Calculated properties

Crystal, Space group, Case, Functional, Remark, ⟨d(Si–C)⟩ over 4 C neighbors of the defect Si [Å]
3C-SiC, F-43m, "interstitial Si, 3C polytype, charge +2, Td symmetry", HSE06 at r²SCAN's lattice, the ground state's spin is unsure; another spin is lower in r2SCAN, 1.831